DFT results

P42/nmc tetragonal Hf0.5Zr0.5O2, Tb on 6.25% of cation sites, compensating O vacancies on 1.56% of O sites, fully relaxed Hf15Zr15Tb2O63 supercell, one special quasi-random structure by PBEsol (remark: the same calculation in r2SCAN+rVV10 missed its lab check) → total energy difference with respect to the polar Pca2_1 polymorph 17.5 meV per formula unit